DFT results

We ran RPBE on a Mo4Nb2Ti10N15(001) slab in I4/mmm (slab: large) and found that its ΔE_H (RPBE) is -0.36 eV, its ΔE_N (RPBE) is -0.98 eV and its hydrogen adsorption energy minus nitrogen adsorption energy calculated with the RPBE functional is 0.62 eV.

We ran RPBE on a Zn2FeRuP4O14(110) slab in P-1 (remark: relaxed again to a c axis 7% longer than its try's) and found that its ΔE_H (RPBE) is -0.32 eV.

We ran RPBE on a Sn4Pt3Pd(10-10) slab in P-3m1 (slab: large) and found that its ΔE_H (RPBE) is -0.08 eV, its ΔE_S (RPBE) is 0.01 eV and its hydrogen adsorption energy minus sulfur adsorption energy calculated with the RPBE functional is -0.09 eV.

When an AgCu3Pt4Na4(001) slab in C2/m is calculated with RPBE, the ΔE_H (RPBE) is -0.35 eV, the OH adsorption energy (RPBE) is -0.12 eV and the RPBE adsorption energy difference ΔE_H − ΔE_OH is -0.23 eV.